MACE-MPA-0 (machine-learned potential) run on Sn2GeSiO8 (C2) finished: compression modulus = 17 GPa
r2SCAN meta-GGA run on LiN3Si2 (Cmc21), (110) surface plane, 13.8 Å thick layer finished: γ_surf = 1.88 J/m2
DFT (PBEsol) run on Al2InO6Y (R32) finished: average high-frequency dielectric constant = 4.478, directionally averaged long-wavelength refractive index = 2.116, ne − no = -0.043
DFT (PBE) run on AlAsGaSb (R3m), (11-20) surface plane, 8.4 Å thick layer finished: nearest-neighbor distance averaged over all atoms = 2.525 Å, z_max − z_min of the slab's atomic positions = 7.279 Å, shortest interatomic distance d_min = 2.471 Å
DFT-LDA run on PtNiSi2 (Pmc21), (010) surface, 17.6 Å film finished: electronic density of states near the Fermi level (within about 0.2 eV) = 0.442 states/eV per atom
DFT (PBE) run on F4InNa (R-3m) finished: compression modulus = 61 GPa
DFT (PBE) run on VGeSi (F222) finished: mean atomic volume = 13.8 Å³ per atom
DFT (PBEsol) run on GePt2Si (Pmma), (100) surface plane, 4.9 Å thick layer finished: γ_surf = 0.81 J/m2